Simulation summary

[DFT (PBE)] zinc blende aluminum monophosphide in F-43m: ε∞ (isotropic average) = 8.141, static refractive index n(0) averaged over directions = 2.853, extraordinary minus ordinary refractive index = 0.000; vs observed: electronic permittivity = 7.56, refractive index = 3 (zincblende, 300 K)
[r2SCAN meta-GGA] HfTi2VO8 in P2/m, neutral Va_O defect (next to 2 Ti and 1 V), calculated in a cell of 24 atoms: total spin magnetic moment of the cell = 4 μB, maximum local spin moment = 1.762 μB
[HSE06@PBE] Sn3S2Se4 in Cm, nanosheet, 1 ML: calculated lowest direct bandgap = 1.494 eV
[r2SCAN meta-GGA] CuAl7 in C2/m, neutral Cu_Al defect (site 2 of 4), calculated in a cell of 24 atoms: DOS near EF (about ±0.4 eV) = 0.374 states/eV per atom